* monoclinic CrPd2O6 (C2/m), sheet, 3 layers: N12 largest single-site spin moment (m_max) 1.963 μB